Computed values

1. undercoordinated Si atom with three O neighbours near the interface in model 4 of SiO2 on Si(001), 3.3 Å into a-SiO2 from interface 1, E_F = E_VBM(Si), H2 molecule reference: r²SCAN (remark: one site in one model; its depth differs with its charge; not checked against measurements) formation energy relative to the H-passivated site (q = +1) 1.44 eV
2. threefold-coordinated Si atom with one dangling bond and three C neighbours, near the interface between SiO2 and 4H-SiC(1-100), 0.4 Å into the 4H-SiC from interface 2, Fermi level at the VBM of 4H-SiC, against H2 molecules: HSE06 (remark: one site in one model; a nearby site is lower; a lower state of another sort isn't counted; not checked against measurements) formation energy relative to the H-passivated site (q = 0) 1.51 eV
3. singly coordinated O bonded to one Al near the a-Al2O3/monolayer WSe2 interface, 1.0 Å into the amorphous Al2O3 from interface 2, Fermi level at the VBM of monolayer WSe2, against H2 molecules: HSE06+D3(BJ) (remark: one site in one model; a nearby site is lower; a lower state of another sort isn't counted; the defect moves or rebonds away from this site; not checked against measurements) formation energy relative to the H-passivated site (q = -1) 2.59 eV
4. twofold-coordinated N with a dangling bond (bonded to two Si) near the Si3N4/Si(001) interface, 0.1 Å into a-Si3N4 from interface 2, E_F = E_VBM(Si), H2 molecule reference: HISS (remark: one site in one model; not checked against measurements) formation energy relative to the H-passivated site (q = +1) 3.38 eV, formation energy relative to the H-passivated site (q = 0) 2.75 eV, formation energy relative to the H-passivated site (q = -1) 2.86 eV
5. an N dangling bond (backed by two Si) near the interface of Si4O5N2 on Si(001), 4.5 Å into the amorphous Si4O5N2 from interface 2, Fermi level at the VBM of Si, against H2 molecules: HISS (remark: one site in one model; not checked against measurements) formation energy relative to the H-passivated site (q = 0) 2.79 eV, formation energy relative to the H-passivated site (q = -1) 2.74 eV
6. Si2N2O on (001) silicon, Si dangling bond (backed by three Si, a centre of the Pb family) near the interface, depth 0.9 Å in Si at interface 1, E_F at the Si valence-band maximum, relative to isolated H2 molecules: HISS (remark: one site in one model; not checked against measurements) formation energy relative to the H-passivated site (q = +1) 0.86 eV, formation energy relative to the H-passivated site (q = 0) 1.05 eV, formation energy relative to the H-passivated site (q = -1) 2.45 eV
7. unsaturated bond on a Ga atom bonded to three N atoms, close to the interface of SiO2 on the polar faces of GaN, 0.7 Å inside GaN from interface 1 between its (0001) Ga face and SiO2, Fermi level at the GaN valence band maximum, H2 molecule as reference: r²SCAN (remark: one site in one model; not checked against measurements) formation energy relative to the H-passivated site (q = +1) -1.26 eV, formation energy relative to the H-passivated site (q = 0) 1.05 eV, formation energy relative to the H-passivated site (q = -1) 4.12 eV
8. As3≡Ga• dangling bond near the Al2O3/In0.5Ga0.5As(110) interface, 1.1 Å into the In0.5Ga0.5As from interface 1, the upper (110) face of In0.5Ga0.5As against Al2O3, Fermi level at the VBM of In0.5Ga0.5As, against H2 molecules: r²SCAN (remark: one site in one model; not checked against measurements) formation energy relative to the H-passivated site (q = +1) -0.08 eV, formation energy relative to the H-passivated site (q = 0) 0.65 eV
9. N dangling bond (backed by two Al and one Ga) near the interface of Si3N4 on the polar faces of Al0.25Ga0.75N, 1.0 Å inside Al0.25Ga0.75N from interface 2 between its (000-1) N face and Si3N4, Fermi level at the Al0.25Ga0.75N valence band maximum, H2 molecule as reference: HISS (remark: one site in one model; not checked against measurements) formation energy relative to the H-passivated site (q = 0) 2.60 eV, formation energy relative to the H-passivated site (q = -1) 4.50 eV
10. Si_3≡Si• defect near the interface of the ZrO2/SiO2/Si(001) stack, 0.6 Å into the Si from interface 1, the upper (001) face of Si against SiO2, Fermi level at the VBM of Si, against H2 molecules: r²SCAN (remark: one site in one model; not checked against measurements) formation energy relative to the H-passivated site (q = +1) 1.27 eV, formation energy relative to the H-passivated site (q = 0) 1.12 eV, formation energy relative to the H-passivated site (q = -1) 1.68 eV
11. a Si dangling bond (backed by three Si) near the interface of HfO2 on Si(001), 0.6 Å into the Si from interface 1, the upper (001) face of Si against HfO2, Fermi level at the VBM of Si, against H2 molecules: HSE06 (remark: one site in one model; a nearby site is lower; a lower state of another sort isn't counted; not checked against measurements) formation energy relative to the H-passivated site (q = +1) 0.97 eV
12. N DB with two Si back bonds near the Si3N4/GaN interfaces on the polar faces, 3.3 Å into the amorphous Si3N4 from interface 1, the Ga face, (0001), of GaN against Si3N4, Fermi level at the VBM of GaN, against H2 molecules: r²SCAN (remark: one site in one model; not checked against measurements) formation energy relative to the H-passivated site (q = 0) 2.37 eV
13. SiO2/Si0.75Ge0.25(001) strained to Si, Si dangling bond (backed by two Si and one Ge, a centre of the Pb family) near the interface, 0.9 Å into the Si0.75Ge0.25 from interface 1, Fermi level at the VBM of Si0.75Ge0.25, against H2 molecules: r²SCAN (remark: one site in one model; not checked against measurements) formation energy relative to the H-passivated site (q = +1) 1.39 eV, formation energy relative to the H-passivated site (q = 0) 1.11 eV, formation energy relative to the H-passivated site (q = -1) 1.44 eV
14. O dangling bond (backed by two Al) near the interface of amorphous Al2O3 on monolayer MoS2, 1.2 Å into the amorphous Al2O3 from interface 1, Fermi level at the VBM of monolayer MoS2, against H2 molecules: HSE06+D3(BJ) (remark: one site in one model; not checked against measurements) formation energy relative to the H-passivated site (q = 0) 3.27 eV, formation energy relative to the H-passivated site (q = -1) 3.58 eV
15. Si dangling bond back-bonded to three Si atoms near the HfSiO4/Si(001) interface, 0.6 Å into the Si from interface 2, the lower (001) face of Si against HfSiO4, Fermi level at the VBM of Si, against H2 molecules: HISS (remark: one site in one model; not checked against measurements) formation energy relative to the H-passivated site (q = +1) 1.05 eV, formation energy relative to the H-passivated site (q = 0) 1.25 eV, formation energy relative to the H-passivated site (q = -1) 2.46 eV